Within HISS, V_O with 2 N substituting for 2 adjacent O, near the amorphous SiO2/amorphous InGaZnO4 interface (0.8 Å deep in a-InGaZnO4, measured from interface 1) (remark: one site in one model; a lower structure may be missing; includes a wider rearrangement of the stack; an unsure charge correction; not checked against measurements) is found to have a passivation reaction energy (negative if exothermic) exchanging atoms with N2 molecules and O2 molecules (Fermi level at mid-gap of amorphous InGaZnO4) of 7.81 eV.